{"compound": "Fe-Co-Ni compound Fe3Co2Ni2", "space_group": "R3m", "system": "(11-20) slab, film 3.7 angstroms in thickness", "method": "DFT (PBEsol)", "work function Φ [eV]": 4.38}
{"compound": "Mn3Sn", "space_group": "P63/mmc", "system": "(10-10) surface, 9.3 Å film", "method": "HSE06 hybrid DFT", "remark": "doubtful", "work function Φ [eV]": 4.42}
{"compound": "BaFe2Si2", "space_group": "I4/mmm", "system": "(101) surface, 3.8 Å film", "method": "DFT (PBEsol)", "work function Φ [eV]": 4.62}
{"compound": "scandium hafnium nitride (ScHf2N3)", "space_group": "P-3m1", "system": "(10-10) slab, film 5.5 angstroms in thickness", "method": "HSE06 hybrid DFT", "work function Φ [eV]": 4.29}
{"compound": "copper tin sulfide (Cu2SnS3)", "space_group": "Imm2", "system": "(010) slab, film 17.1 angstroms in thickness", "method": "DFT-LDA", "work function Φ [eV]": 5.06}
{"compound": "calcium copper phosphide (CaCu2P2)", "space_group": "P4/nmm", "system": "(100) slab, film 7.9 angstroms in thickness", "method": "BEEF-vdW", "work function Φ [eV]": 4.50}
{"compound": "hafnium titanium selenide (Hf3Ti2Se10)", "system": "Ta_Hf center (site 2 of 2) in a sheet, 1/6 substitution", "method": "HSE06 hybrid DFT", "work function Φ [eV]": 5.04}
{"compound": "W-Al compound WAl", "space_group": "P4/nmm", "system": "(100) slab, film 13.0 angstroms in thickness", "method": "DFT (PBEsol)", "work function Φ [eV]": 4.28}
{"compound": "calcium rhodium nitride (CaRhN)", "space_group": "P4/mmm", "system": "(110) slab, film 12.6 angstroms in thickness", "method": "r2SCAN+SOC", "remark": "doubtful", "work function Φ [eV]": 3.50}
{"compound": "V-W compound V2W7", "space_group": "P-3m1", "system": "(10-10) slab, film 3.8 angstroms in thickness", "method": "DFT (PBEsol)", "work function Φ [eV]": 4.39}
{"compound": "Sc4IrCu2Zn", "space_group": "R-3m", "system": "(10-10) surface, 6.6 Å film", "method": "r2SCAN meta-GGA", "work function Φ [eV]": 3.43}
{"compound": "WTaAs3", "space_group": "C2/m", "system": "(100) surface, 16.6 Å film", "method": "r2SCAN meta-GGA", "work function Φ [eV]": 4.95}
{"compound": "Zr4CuC2N", "space_group": "R-3m", "system": "(11-20) slab, film 6.6 angstroms in thickness", "method": "DFT (PBEsol)", "work function Φ [eV]": 3.08}
{"compound": "magnesium iridium antimonide (Mg2Ir3Sb)", "system": "thin film exposing the (10-10) face, ~8 Å thick, indexed on the ordered crystal's axes", "method": "HSE06 hybrid DFT", "work function Φ [eV]": 4.20}
{"compound": "B11 TiAu", "space_group": "P4/nmm", "system": "(100) slab, film 8.3 angstroms in thickness", "method": "MS-B86bl", "work function Φ [eV]": 3.58}
{"compound": "Y-Sc-Ir compound Y3ScIr4", "space_group": "P4/mmm", "system": "(110) slab, film 6.9 angstroms in thickness", "method": "DFT (PBEsol)", "work function Φ [eV]": 3.95}
{"compound": "Ag-Cu-Al compound Ag2Cu7Al3", "space_group": "Imm2", "system": "(010) slab, film 5.5 angstroms in thickness", "method": "r2SCAN meta-GGA", "work function Φ [eV]": 4.42}
{"compound": "AuAg2In", "space_group": "I-4m2", "system": "(100) surface, 8.3 Å film", "method": "r2SCAN+rVV10+SOC", "remark": "doubtful", "work function Φ [eV]": 4.36}
{"compound": "Ca-Pd-Ag compound Ca6Pd5Ag", "space_group": "Cmmm", "system": "(010) slab, film 7.4 angstroms in thickness", "method": "r2SCAN meta-GGA", "work function Φ [eV]": 3.03}
{"compound": "Pt-Ag-Ga compound Pt2AgGa2", "space_group": "P4/mbm", "system": "(100) slab, film 7.4 angstroms in thickness", "method": "DFT (PBEsol)", "work function Φ [eV]": 4.97}
{"compound": "Zr-Ag-In compound ZrAg2In", "space_group": "Fm-3m", "system": "(110) slab, film 9.5 angstroms in thickness", "method": "r2SCAN meta-GGA", "work function Φ [eV]": 4.49}
{"compound": "Hf2TiN3", "space_group": "P21/m", "system": "(100) surface, 5.4 Å film", "method": "DFT-LDA", "work function Φ [eV]": 4.21}
{"compound": "Nb2CSb", "space_group": "R-3m", "system": "(11-20) slab, film 11.4 angstroms in thickness", "method": "BLYP", "work function Φ [eV]": 3.49}
{"compound": "La-Ga-Sn compound La6GaSn2", "system": "thin film exposing the (10-10) face, ~7 Å thick, indexed on the ordered crystal's axes", "method": "HSE06 hybrid DFT", "work function Φ [eV]": 2.79}
{"compound": "Nb2CSSe", "space_group": "P3m1", "system": "sheet, 3 layers", "method": "r2SCAN+D3(BJ)", "remark": "doubtful", "work function Φ [eV]": 5.15}
{"compound": "MgPtSn", "space_group": "P-62m", "system": "(10-10) surface, 17.2 Å film", "method": "MS-PBEl", "work function Φ [eV]": 4.39}
{"compound": "Ca-La-Ir compound Ca2La3Ir2", "space_group": "C2/m", "system": "(110) slab, film 7.5 angstroms in thickness", "method": "vdW-DF2", "work function Φ [eV]": 2.26}
{"compound": "Ir-Sn compound IrSn2", "space_group": "Fm-3m", "system": "(311) slab, film 7.7 angstroms in thickness", "method": "HSE06 hybrid DFT", "work function Φ [eV]": 4.61}
{"compound": "Rh5Zn", "space_group": "P4/mmm", "system": "(101) surface, 5.2 Å film", "method": "DFT-LDA", "work function Φ [eV]": 5.09}
{"compound": "Ca-Au-Zn compound CaAuZn2", "system": "thin film exposing the (010) face, ~10 Å thick, indexed on the ordered crystal's axes", "method": "HSE06 hybrid DFT", "work function Φ [eV]": 2.84}
{"compound": "Y-Fe-Al-Sn compound Y3FeAl3Sn2", "space_group": "P-62m", "system": "(10-10) slab, film 18.6 angstroms in thickness", "method": "DFT (PBEsol)", "work function Φ [eV]": 3.52}
{"compound": "HfZrBiSb", "system": "(11-20) film, about 10 Å thick", "method": "rMS-RPBEl", "work function Φ [eV]": 3.77}